DFT results

Compound & Space group & Case & Theory & Remark & Result \\
\hline
SiC & P63mc & Cr on Si's site at the C core of the basal 30° Shockley partial, 4H polytype, Burgers vector 1/3⟨1-100⟩, line along ⟨11-20⟩, glide plane (0001), core structure: glide set, with its core atoms paired along the line, one defect per 12.3 Å of line & DFT (r2SCAN) & this method missed its lab check in Si & binding energy to the dislocation (positive if they attract, Fermi level 0.44 eV above the valence band) 0.49 eV; binding energy to the dislocation (positive if they attract, Fermi level 1.85 eV above the valence band) 0.95 eV \\
amorphous SiO2 between W(110) electrodes with 1.8 more O per nm² & - & O atom (bonded to 1 Si at 1.60 Å and 1 Al at 1.72 Å with an angle of 123°; bonded to the added Al; 4.2 Å into the amorphous SiO2 from the electrode's outer plane) at Al on Si's site (3.0 Å into the amorphous SiO2 from the electrode's outer plane) in a stack & DFT (r2SCAN) & one small model of the interface; the stack has a lower, rebuilt form; includes a wider rearrangement of the stack & Bader charge of O (ground state) -1.68 e; gain of electrons on the atom with a core hole (in the bands within about 1 eV of the Fermi level) 0.00 \\
tetragonal Ti$_{2}$CN & #141 & beryllium dopant on a titanium site, chemically ordered alloy & PBEsol on r2SCAN geometries & not checked against measurements & solution energy (against bulk Be and bulk Ti) 3.79 eV \\
AlI$_{3}$* → AlI$_{2}$* + I* on Al/Cu-terminated η2-CuAl(001) (axes b < c < a) & - & - & harmonic transition-state theory on optB88-vdW//rev-vdW-DF2 & the same calculation in rev-vdW-DF2 missed its lab check on barriers & log10 of the forward rate constant in s⁻¹ (200 °C) 11.4; log10 of the forward rate constant in s⁻¹ (300 °C) 11.6; log10 of the forward rate constant in s⁻¹ (400 °C) 11.8; log10 of the backward rate constant in s⁻¹ (300 °C, per site at unit coverages) 10.8; log10 of the reaction probability per collision from the gas (300 °C) 0.0 \\
pristine bixbyite Y$_{2}$O$_{3}$(111) & - & etch step *Y + *OH + HF(g) → *Y-F + H2O(g) (HF turning OH into H2O; once the site has reacted with 1 HF), simulation cell of 1.94 nm² & HSE06-D3(BJ)//r2SCAN+rVV10 & - & lowest unoccupied level of the slab (after the step, with any gaseous product gone, relative to vacuum) -2.02 eV \\
amorphous In-Ga oxide (In:Ga = 1:1) & - & O atom (bonded to 3 In and 1 Ga at 1.88 to 2.32 Å), defect-free, quenched sample 7 & LAK on r2SCAN geometries & such values missed their lab check; a learned potential made the glass & quadrupole coupling C_Q of ¹⁷O -2.76 MHz \\
AlN & - & interstitial cobalt, q = -1, w/o free-carrier scattering, directional avg. & HSE06 (partly with r2SCAN force constants) + T-matrix and Boltzmann transport & the same calculation in r2SCAN missed its lab check on dopants that give free carriers; the defect's scattering is probably a little low; from a small supercell, whose images affect the defect strongly & lattice thermal conductivity at 300 K (1e17 defects/cm³) 339 W/(m K); lattice thermal conductivity at 300 K (1e18 defects/cm³) 330 W/(m K); lattice thermal conductivity at 300 K (1e19 defects/cm³) 272 W/(m K); lattice thermal conductivity at 300 K (1e20 defects/cm³) 138 W/(m K); lattice thermal conductivity at 300 K (1e21 defects/cm³) 46.3 W/(m K) \\
pristine (010) facet of Pnma NiSi (smallest lattice constant b) & - & I atom (bonded to Hf, and to Si of the surface) of intact adsorbed HfI4, adsorbed at an areal density of 0.89/nm² & PBEsol ΔSCF on r2SCAN+rVV10 geometries & not checked against measurements; the thin slab distorts; the surface is metastable, as it has a lower form; partly dissociated, with a bond stretched by over 18%; at best metastable, as a reacted form is lower & core-level I 3d5/2 binding-energy shift (relative to I bonded to Hf in gaseous HfI4, after adding the adsorbate-free surface's work function) -2.06 eV \\
alpha-quartz SiO$_{2}$ & #154 & complex formed by a zirconium dopant on a silicon site and a sulfur dopant on an oxygen site, spin-polarized, total moment 1 μB at charge state +3 and 0 μB at charge state +2, not the lowest-energy structure but a metastable one at charge state +3 & HISS & it has rearranged away from the named sites; an unsure charge correction & mass-weighted displacement ΔQ between the charge states (+3/+2) 2.92 amu^½ Å; largest displacement of an atom between the charge states (+3/+2) 0.28 Å \\
cubic Mo$_{3}$Si & #223 & cadmium dopant on a silicon site, element-rich limits at μ$_{i}$ = μ$_{i}$(pure element) or where a vacancy formation energy reaches zero, other compounds neglected & PBEsol on r2SCAN geometries & not checked against measurements & solution energy (Mo-rich, Cd from bulk Cd) 1.23 eV; solution energy (Si-rich, Cd from bulk Cd) 2.71 eV \\
β-Si$_{3}$N$_{4}$(0001) surface terminated with 6.0 NH$_{2}$ and 6.0 NH per nm² & - & band of the antisymmetric Si-N stretch of N bonded to Hf and two Si (one mode per cell) at the reacting site after the step N-H* + HfI4 → N-HfI3* + HI, in-plane cell area of 1.5 nm² & DFT (PBEsol) & such values missed their lab check in r2SCAN+rVV10; the product may have lower forms & harmonic wavenumber 1034 cm-1 \\
InSb(110) surface without adsorbates & - & reaction AsH2C(CH3)3(g) → AsHC(CH3)3* + H* (dissociative adsorption; AsHC(CH3)3 goes to the In atom and H to the Sb atom) at two bonded surface atoms (bare In and bare Sb), A = 1.80 nm² per surface cell & r2SCAN+rVV10 & not checked against measurements & adsorption energy before reaction (negative if bound) -0.90 eV; reaction energy (from the separated reactants to the product) -0.55 eV \\
product complex of the gas-phase protolysis MoO2(acac)2 + HI → MoO2(acac)I + Hacac & - & singlet; Hacac: acetylacetone (enol), acac: acetylacetonate & ωB97M-V//ωB97X-D3(BJ) & not checked against measurements & enthalpy at 298 K relative to the separated reactants -44.3 kJ/mol \\
cubic BAs & #216 & substitutional N on the As site at the B-core 90° Shockley partial, Burgers vector 1/6⟨112⟩, line along ⟨110⟩, glide plane (111), core structure: glide set, with the double-period reconstruction, one defect per 13.5 Å of line & dielectric-dependent r2SCAN hybrid on r2SCAN geometries & the same calculation in r2SCAN missed its lab check in Si & binding energy to the dislocation (positive if they attract, charge 0) 1.02 eV \\
the aqueous cleavage of the Si-O bond of SiF3-OSiH3 (a cluster model of SiO2) by H3PO4 & - & 4 further explicit waters, etchant at 1 mol/L, associative path & ωB97M-V/C-PCM//B3LYP-D4 & this method missed its lab check & Gibbs energy of the reactant complex relative to the separated reactants (25 °C) 23.0 kJ/mol; Gibbs energy of the first transition state relative to the separated reactants (Si-O forms, 25 °C) 24.9 kJ/mol; Gibbs energy of the first intermediate relative to the separated reactants (adduct, 25 °C) 9.1 kJ/mol; Gibbs energy of the second transition state relative to the separated reactants (Si-O forms, 25 °C) 46.2 kJ/mol; Gibbs energy of the second intermediate relative to the separated reactants (adduct, 25 °C) 16.1 kJ/mol; Gibbs energy of the third intermediate relative to the separated reactants (adduct, 25 °C) 27.9 kJ/mol \\
bixbyite Sc$_{2}$O$_{3}$ & - & interstitial manganese (Mn$_{i}$) diffusion, path: the lowest for long-range travel, charge +3 & DFT (PBEsol) & a rival form or path lies close; not checked against measurements & migration volume (positive if pressure raises the barrier) 4.8 Å³ \\
amorphous Ga-Zn oxide (Ga:Zn = 5:1) & - & O atom (bonded to 2 Ga and 1 Zn; 3.22 Å from the defect) at interstitial H (charge +1; as a hydroxyl; nearest metals Ga at 2.3 Å, Ga at 2.8 Å, Ga at 2.9 Å, Zn at 2.9 Å and Ga at 3.1 Å) & HSE06 on r2SCAN geometries & such values missed their lab check; a learned potential made the glass & quadrupole coupling C_Q of ¹⁷O 6.13 MHz \\
hydroxylated (0001) surface of α-Al$_{2}$O$_{3}$ at a bridging OH coverage of 15.3 nm⁻² & - & gain peak (mostly the antisymmetric deformation of CH3 bonded to C) in the infrared difference spectrum (after less before, reacting groups only, field normal to the surface, 20 cm-1 line width) of the step Ru(dmbd)(CO)3 → Ru(dmbd)(CO)2* + CO (dmbd = 2,3-dimethylbutadiene), in-plane cell area of 1.4 nm² & r2SCAN+rVV10 & such values missed their lab check in r2SCAN+rVV10; the product may have lower forms & harmonic wavenumber 1502 cm-1 \\
baddeleyite (ZrO$_{2}$) & - & complex formed by a titanium dopant on a zirconium site and a nitrogen dopant on an oxygen site, charge -1, on the O site with 4 Zr at 2.15 to 2.27 Å, atom: N with 1 Ti at 1.94 Å and 3 Zr at 2.17 to 2.29 Å, part of the defect & r2SCAN ΔSCF & such values missed their lab check & core-level N 1s binding-energy shift (relative to N on O's site at charge -1) 0.16 eV; initial-state part of the N 1s shift (relative to N on O's site at charge -1) 0.32 eV; final-state (screening) part of the N 1s shift (relative to N on O's site at charge -1) -0.16 eV \\
gas-phase dissociative electron attachment e⁻ + NbCl4(NEtMe) → NbCl4⁻ + NEtMe & - & - & B2GP-PLYP-D3(BJ)//ωB97X-D3(BJ) & not checked against measurements & thermochemical threshold energy at 0 K 0.27 eV \\
InSb (F-43m) with S replacing 6.25% of the Sb atoms (9.0×10²⁰ cm⁻³) & - & ordered doping with neutral centers, lattice parameters constrained to undoped r2SCAN+rVV10 values, excluding spin-orbit coupling & TASK on r2SCAN geometries & the same calculation in HSE06 missed its lab check; the sampled k-points may miss some valleys & rise of the absorption edge (undoped host with as many electrons in jellium) 1.194 eV; optical effective mass (undoped host with as many electrons in jellium) 0.213 m_e; unscreened plasma energy (undoped host with as many electrons in jellium) 2.41 eV \\
the aqueous cleavage of the Si-H bond of Si(SiH3)3-H (a cluster model of silicon) by HF & - & 1 further explicit water, etchant at 1 mol/L, direct path with no adduct & ωB97M-V/C-PCM//B3LYP-D4 & this method missed its lab check & Gibbs energy of the reactant complex relative to the separated reactants (25 °C) 29.7 kJ/mol; Gibbs energy of the transition state relative to the separated reactants (Si-F forms, Si-H breaks and 2 H transfers, 25 °C) 170.5 kJ/mol; Gibbs energy of the product complex relative to the separated reactants (25 °C) -29.0 kJ/mol \\
(Ca, Ge)-codoped w-GaN with Ca on 12.5% and Ge on 12.5% of cation sites & - & zero pressure, one Ga$_{36}$Ca$_{6}$Ge$_{6}$N$_{48}$ SQS & r2SCAN+rVV10 & - & mean Bader charge of Ga 1.65 e; mean Bader charge of Ge 2.04 e; mean Bader charge of Ca 1.44 e; mean Bader charge of N -1.67 e \\
an adlayer of PF3 on Rh(100) & - & 1.16 nm² cell & r2SCAN+rVV10//rev-vdW-DF2 & - & mean adsorption energy per adsorbate (negative if bound) (0.9 per nm²) -2.31 eV; mean adsorption energy per adsorbate (negative if bound) (1.7 per nm²) -2.33 eV; mean adsorption energy per adsorbate (negative if bound) (2.6 per nm²) -2.33 eV; mean adsorption energy per adsorbate (negative if bound) (3.4 per nm²) -2.34 eV; mean adsorption energy per adsorbate (negative if bound) (4.3 per nm²) -2.36 eV; mean adsorption energy per adsorbate (negative if bound) (5.2 per nm²) -2.26 eV \\